DFT results

Formula & System & Method & Result \\
\hline
TS1 (aqueous Si–O cleavage by OH⁻, Si(OH)F2-OSiH3 cluster model of SiO2) & 2 further explicit waters, etchant at 1 mol/L, associative path; at this point: Si-O forms and 2 H transfers & ωB97M-V/SMD//B3LYP-D4 & Wiberg bond index (WBI) for the Si-O bond to the departing group 0.71; IAO partial charge of the central Si 1.99 e; leaving-oxygen IAO charge -1.03 e; forming-bond Si–O Wiberg index 0.25 \\
intermediate (INT) along the aqueous-phase pathway for Si–O bond breaking by the OH⁻ anion in the Si(OSiH3)(OH)2-OSiH3 cluster model of SiO2 & 6 further explicit waters, etchant at 1 mol/L, associative path; at this point: adduct & ωB97M-V/SMD//B3LYP-D4 & Wiberg bond index (WBI) for the Si-O bond to the departing group 0.51; IAO partial charge of the central Si 1.85 e; leaving-oxygen IAO charge -1.01 e \\
second transition state in the aqueous cleavage of the Si-O bond of Si(OH)-O at a corner of the cage Si4O6, whose other corners bear H (a cluster model of SiO2) by H3PO4 & 3 further explicit waters, etchant at 1 mol/L, associative path; at this point: Si-O breaks and H transfer & ωB97M-V/SMD//B3LYP-D4 & Wiberg bond index (WBI) for the Si-O bond to the departing group 0.29; IAO partial charge of the central Si 1.90 e; leaving-oxygen IAO charge -1.00 e \\
second transition state in the aqueous cleavage of the Si-O bond of SiF-O at a corner of the cube Si8O12, whose other corners bear H (a cluster model of SiO2) by H3PO4 & 3 further explicit waters, etchant at 1 mol/L, associative path; at this point: Si-O breaks and 2 H transfers & ωB97M-V/SMD//B3LYP-D4 & Wiberg bond index (WBI) for the Si-O bond to the departing group 0.38; IAO partial charge of the central Si 1.94 e; leaving-oxygen IAO charge -0.90 e \\